Simulation summary

When neutral interstitial Li (Li_i) in lutetium niobium vanadium oxide Lu2NbVO8 (I-4, tetragonal) (periodic cell with 24 atoms) is calculated with LAK, the total magnetic moment per cell is 1 μB and the maximum local spin moment is 0.541 μB.
We ran PBEsol on neutral In on the P site (In_P) (next to 2 Al, 1 Ga and 1 In) in indium gallium aluminum phosphide InGaAlP3 (Cm, monoclinic) ((100) biaxial strain ε = +1.6% (indexed on the ordered crystal's axes), 36 atoms per cell) (remark: doubtful: the moment doesn't fit the electron count, so bands are partly filled on this k-mesh) and found that its total magnetic moment per cell is 1.821 μB and its maximum local spin moment is 0.279 μB.
When a Pb-on-Ga substitution (Pb_Ga) in potassium sodium gallium arsenide K2NaGaAs2 (C2/c, monoclinic) (1 out of 4) is calculated with mBJ (remark: doubtful), the total magnetic moment per cell is 1 μB.
When a Pb-on-Al substitution (Pb_Al) in ordered Mg0.5Zn0.5Al2O4 (I-4m2, tetragonal) (1 out of 8) is calculated with PBEsol (remark: doubtful), the total magnetic moment per cell is 0.230 μB and the maximum local spin moment is 0.060 μB.
When a neutral missing In atom (V_In) in ordered In0.25Ga0.75Se (P3m1, trigonal) (periodic cell with 32 atoms) is calculated with PBE+D3 (remark: doubtful: the moment doesn't fit the electron count, so bands are partly filled on this k-mesh), the total magnetic moment per cell is 0.773 μB and the maximum local spin moment is 0.249 μB.
When a Cd-on-Al substitution (Cd_Al) (next to 3 As and 1 P) in ordered In0.5Al0.5P0.75As0.25 (R3m, rhombohedral) (1 out of 8) is calculated with r2SCAN (remark: doubtful: the moment doesn't fit the electron count, so bands are partly filled on this k-mesh), the total magnetic moment per cell is 0.556 μB and the maximum local spin moment is 0.075 μB.
When a neutral missing Sb atom (V_Sb) in GaO6SbSr2 (I4/m, tetragonal) (periodic cell with 40 atoms) is calculated with PBEsol, the total magnetic moment per cell is 5 μB and the maximum local spin moment is 0.480 μB.
When a Eu-on-In substitution (Eu_In) in indium aluminum gallium nitride InAl3Ga2N6 (Cm, monoclinic) (1 out of 4) is calculated with PBEsol, the total magnetic moment per cell is 6 μB and the maximum local spin moment is 5.892 μB.
We ran PBE on a neutral missing Sn atom (V_Sn) (site 3 of 4) in ordered Sn0.5Si0.375Ge0.125O2 (Imm2, orthorhombic) (periodic cell with 24 atoms) and found that its total magnetic moment per cell is 3.969 μB and its maximum local spin moment is 0.475 μB.
When a F-on-O substitution (F_O) in strontium copper oxide SrCu2O2 (I4_1/amd, tetragonal) (12.5% F doping) is calculated with PBE+D3(BJ), the total magnetic moment per cell is 0.920 μB and the maximum local spin moment is 0.126 μB.
When P substituting for Se in MoSSe (P-6m2) (1 in 8) is calculated with r²SCAN+rVV10 (remark: doubtful), the total magnetic moment per cell is 0.124 μB and the maximum local spin moment is 0.020 μB.
When a neutral As-on-Al antisite in Ga5AlAs6 (R3) (48-atom cell) is calculated with PBE+D3(BJ) (remark: doubtful), the total magnetic moment per cell is 0.001 μB.
When neutral interstitial H (H_i) in C2HfSi (P6_3mc, hexagonal) ((0001) biaxial strain ε = +0.8% (indexed on the ordered crystal's axes), 32 atoms per cell) is calculated with HSE06 (remark: doubtful), the total magnetic moment per cell is 0.500 μB and the maximum local spin moment is 0.052 μB.
We ran SCAN on a neutral missing Ge atom (V_Ge) in GeO6Si2 (C2, monoclinic) (periodic cell with 36 atoms) and found that its total magnetic moment per cell is 4 μB and its maximum local spin moment is 0.774 μB.
When a Co-on-Li substitution (Co_Li) in indium lithium oxide InLiO (P4/mmm, tetragonal) (25% Co doping) is calculated with PBEsol, the total magnetic moment per cell is 1.004 μB and the maximum local spin moment is 0.928 μB.
We ran rev-vdW-DF2 on a neutral missing Se atom (V_Se) (next to 3 Ti) in S2Se2SnTi (P3m1, trigonal) (periodic cell with 24 atoms) and found that its total magnetic moment per cell is 1.979 μB and its maximum local spin moment is 0.521 μB.
When a Lu-on-Zr substitution (Lu_Zr) in reidite (O4SiZr) (1 out of 4) is calculated with PBE, the total magnetic moment per cell is 0.973 μB and the maximum local spin moment is 0.074 μB.
We ran PBEsol on a neutral missing Mg atom (V_Mg) (site 1 of 2) in ordered MgSn0.5Si0.5N2 (I-4, tetragonal) (periodic cell with 32 atoms) and found that its total magnetic moment per cell is 2 μB and its maximum local spin moment is 0.309 μB.
When an I-on-S substitution (I_S) in ordered AlSe0.5S0.5 (P-6m2, hexagonal) (1 out of 18) is calculated with LDA (remark: doubtful), the total magnetic moment per cell is 0.025 μB and the maximum local spin moment is 0.000 μB.
When a Bi-on-Te substitution (Bi_Te) (site 1 of 3) in ordered W0.5Mo0.5S0.5Te1.5 (P-3m1, trigonal) (1 out of 18) is calculated with rev-vdW-DF2 (remark: doubtful: the moment doesn't fit the electron count, so bands are partly filled on this k-mesh), the total magnetic moment per cell is 0.510 μB and the maximum local spin moment is 0.082 μB.
We ran PBEsol on a N-on-O substitution (N_O) in magnesium chromium oxide MgCr2O4 (I4_1/amd, tetragonal) (1 out of 16) and found that its total magnetic moment per cell is 1 μB and its maximum local spin moment is 2.296 μB.
When a neutral missing Ge atom (V_Ge) in CoGeMgO4 (Imma, orthorhombic) (periodic cell with 28 atoms) is calculated with r2SCAN, the total magnetic moment per cell is 0.000 μB and the maximum local spin moment is 2.760 μB.
We ran LDA on a P-on-Si substitution (P_Si) (site 2 of 2) in ordered Ge0.75Si0.25 (P3m1, trigonal) (12.5% P doping) (remark: doubtful) and found that its total magnetic moment per cell is 0.089 μB and its maximum local spin moment is 0.016 μB.
We ran optB88-vdW on a Bi-on-Se substitution (Bi_Se) (site 1 of 4) in ordered Hf0.5Zr0.5Se2 (P-3m1, trigonal) (1 out of 24) (remark: doubtful: the moment doesn't fit the electron count, so bands are partly filled on this k-mesh) and found that its total magnetic moment per cell is 0.772 μB and its maximum local spin moment is 0.278 μB.